Calculated properties

Within r²SCAN+rVV10, Bi8S9 [R-3m] is found to have a modulus of rigidity of 18.3 GPa, a modulus of elasticity of 46.7 GPa, a Poisson's ratio (μ) of 0.28, a mass per unit volume of 7.03 g cm⁻³, a bulk modulus (K) of 29.1 GPa and a Ranganathan–Ostoja-Starzewski anisotropy index of 2.1.